First-principles data

| crystal | symmetry | case | functional | result |
|---|---|---|---|---|
| Ge4Se3S | P-1 | Au on Ge's site, an ordered alloy, on the 2i site with 1 S + 2 Se neighbours at a mean 2.53 Å | HSE06 hybrid DFT | shortest Au–S bond length, q = 0 2.34 Å; off-center distance of the Au dopant, charge state 0 0.87 Å; shortest Au–S bond length, q = -1 2.41 Å; off-center distance of the Au dopant, charge state -1 0.89 Å; shortest Au–Ge bond length, q = -3 2.52 Å; off-center distance of the Au dopant, charge state -3 0.34 Å |
| zinc-blende CdS | F-43m | interstitial Au | HSE06 hybrid DFT | shortest Au–S bond length, q = +1 2.29 Å |